Computed values

compound  space group  system  functional  remark  result  experimental value
defect chalcopyrite cadmium indium selenide  -  -  r²SCAN+rVV10  -  electron effective mass 0.15 m_0  CdIn2Se4 (phase not stated): electron mass 0.15 m_e (approximate, thermoelectric power)
MgGa2Br8  C2/m  -  hybrid DFT (HSE06)  -  calculated minimum vertical gap between the valence and conduction bands 4.25 eV  -
platinum diiodide  No. 12  temperature: 300, doping: 19  a constant relaxation time in r²SCAN with spin-orbit coupling  -  thermoelectric power from the band structure alone for 10¹⁹ electrons/cm³ at room temperature -356 μV/K; thermopower at room temperature for 10¹⁹ cm⁻³ hole doping within the constant scattering time approximation 354 μV/K  -
SrPd2H2  P6/mmm  -  DFT (r2SCAN)  -  E_form -0.4 eV per atom  -
NiAs-type rhodium monotelluride  -  -  DFT (r2SCAN)  -  solar absorptance of a flat surface 35 %; −Re(ε)/Im(ε) at a wavelength of 633 nm 0.47; reflectivity R(λ = 633 nm) 62 %; visible light transmittance of a 10 nm thick film 35 %  -
RhAuZn2  No. 123  -  anisotropic Eliashberg theory in r²SCAN  -  r2SCAN superconducting critical temperature from the anisotropic Eliashberg equations 0.0 K  -
LuScAl2O6  P-3m1  -  DFT (r2SCAN)  -  D_calc 5.68 g/cm³; energy relative to competing phases 74 meV per atom; E_coh per atom 6.80 eV per atom  -
germanium monoarsenide  No. 194  -  r²SCAN+rVV10  -  cell volume per atom 24 Å³/atom  -
tricalcium uranate  No. 14  -  DFT (r2SCAN)  -  calculated minimum vertical gap between the valence and conduction bands 2.43 eV  -
Pt5CdSb  No. 123  -  DFT (r2SCAN)  -  E_form -0.3 eV per atom  -
silver vanadium trioxide  No. 148  -  DFT (r2SCAN)  -  E_form -1.8 eV per atom  -
LiMo2H3  No. 164  -  DFT (r2SCAN)  -  cell volume per atom 9 Å³/atom  -
Na2TiMoO6  R3  -  hybrid DFT (HSE06)  without LO-TO splitting  highest Γ-point phonon frequency 854 cm⁻¹  -
KTb2CuS4  No. 63  -  DFT (r2SCAN)  -  E_form -1.9 eV per atom  -
Ti6PdI  No. 200  -  DFT (PBE)  -  calculated bandgap 0.0 eV  -
ScAlF6  No. 148  temperature: 300  DFT (r2SCAN)  -  largest eigenvalue of κ_lat (r2SCAN, phonon BTE, T = 300 K) 6.75 W m-1 K-1; κ_lat along the lowest-conductivity axis (T = 300 K, BTE, r²SCAN) 5.12 W m-1 K-1; ratio of maximum to minimum directional lattice thermal conductivity at room temperature from the Boltzmann transport equation with the r2SCAN functional 1.32; isotopically pure average lattice thermal conductivity at room temperature (r2SCAN, BTE) 5.66 W m-1 K-1; mean relative phonon linewidth at room temperature (BTE, r2SCAN) 2.2 %; phonon mean free path at 50% cumulative lattice thermal conductivity at room temperature (BTE, r2SCAN) 6.0 nm  -
La5MgPdCu  No. 38  -  DFT (r2SCAN)  -  cell volume per atom 30 Å³/atom  -
half-Heusler NbRuSb  -  -  hybrid DFT (HSE06)  -  calculated minimum vertical gap between the valence and conduction bands 2.33 eV  -
TlBa2VO6  No. 225  -  DFT (r2SCAN)  -  cell volume per atom 14 Å³/atom  -
full-Heusler Fe2VGa  -  -  DFT (r2SCAN)  -  magnetic moment 0.0 μB per atom  -
TlTaOI4  No. 12  -  hybrid DFT (HSE06)  -  calculated bandgap 1.3 eV  -
MgBCH  No. 29  -  DFT (r2SCAN)  -  magnetic moment 0.0 μB per atom  -
Rb2TaO3(OH)  No. 8  -  at 0 K, r²SCAN  -  largest clamped electro-optic coefficient 53.39 pm/V; clamped n³r along the optimal direction 349.0 pm/V; largest clamped electro-optic figure of merit n³r/ε with ε along the field 8.54 pm/V  -
RbTlCr2O8  No. 12  -  r²SCAN+rVV10  -  E_form -1.7 eV per atom  -